We ran DFT (PBEsol) on SnGe (F-43m) ((001) plane strained biaxially by +4.5%, remaining dimensions unchanged) and found that its N(E) within ~0.2 eV of EF is 0.099 states/eV per atom, its direction-averaged Drude plasma frequency is 1.632 eV, its ħω_p,ab is 1.664 eV, its ħω_p,c is 1.566 eV, its mean ρ0 × λ over crystal directions is 124.4 10⁻¹⁶ Ω m² and its basal-plane resistivity scaling figure of merit (ρ0λ) is 119.8 10⁻¹⁶ Ω m². When W2TaN3 (R32) is calculated with r2SCAN+SOC, the N(E) within ~0.2 eV of EF is 0.453 states/eV per atom. We ran r2SCAN meta-GGA on MgWCl6 (R-3) and found that its N(E) within ~0.2 eV of EF is 1.296 states/eV per atom, its VRH shear modulus G is 22.21 GPa, its E_VRH is 53.98 GPa, its C11 is 54.36 GPa, its C12 is 11.20 GPa and its C13 is 21.98 GPa. When RuW2Ta2 (I4/mmm) is calculated with r2SCAN meta-GGA, the N(E) within ~0.2 eV of EF is 0.679 states/eV per atom, the direction-averaged Drude plasma frequency is 4.737 eV, the ħω_p,ab is 5.004 eV, the ħω_p,c is 4.151 eV, the mean ρ0 × λ over crystal directions is 11.97 10⁻¹⁶ Ω m² and the basal-plane resistivity scaling figure of merit (ρ0λ) is 10.57 10⁻¹⁶ Ω m². When AlLu2CaO (P4/mmm) (keeping the CaY2AlO lattice) is calculated with HSE12s, the N(E) within ~0.2 eV of EF is 0.461 states/eV per atom. When Cu2Nb3 (I4/mmm) (under 4 GPa) is calculated with HISS, the N(E) within ~0.2 eV of EF is 0.444 states/eV per atom. When LuGeBi (Cmcm) is calculated with r2SCAN-L, the N(E) within ~0.2 eV of EF is 0.375 states/eV per atom. When Ti2ZrTe6 (P-31m) is calculated with r2SCAN+D3(BJ), the N(E) within ~0.2 eV of EF is 0.394 states/eV per atom. We ran HSE06 hybrid DFT on Y2CaSbN (P4/mmm) and found that its N(E) within ~0.2 eV of EF is 0.512 states/eV per atom. When AlTe (Fm-3m) is calculated with HSE06 hybrid DFT, the N(E) within ~0.2 eV of EF is 0.425 states/eV per atom and the average band velocity magnitude at EF is 10.04 10⁵ m/s. When MnZn5 (Cmmm) is calculated with HSE06 hybrid DFT, the N(E) within ~0.2 eV of EF is 0.293 states/eV per atom, the spin polarization near EF is -6.15 % and the largest on-site spin moment is 4.257 μ_B. We ran HSE06 hybrid DFT on ZrYP2 (R-3m) and found that its N(E) within ~0.2 eV of EF is 0.331 states/eV per atom and its average band velocity magnitude at EF is 7.266 10⁵ m/s. When Ni4AuSn3 (P4/mmm) (on the lattice of Ni4AuGa3) is calculated with DFT-LDA, the N(E) within ~0.2 eV of EF is 0.384 states/eV per atom. When Li3Te (Pm-3m) is calculated with HISS+SOC, the N(E) within ~0.2 eV of EF is 0.139 states/eV per atom. When CoRhReSi (F-43m) is calculated with r2SCAN+rVV10, the N(E) within ~0.2 eV of EF is 0.644 states/eV per atom, the average band velocity magnitude at EF is 3.431 10⁵ m/s, the spin polarization near EF is -16.88 % and the largest on-site spin moment is 1.907 μ_B. When In3LiSc3Si2 (P-62m) (keeping the Sc3CuIn3Si2 lattice) is calculated with BEEF-vdW, the N(E) within ~0.2 eV of EF is 0.498 states/eV per atom.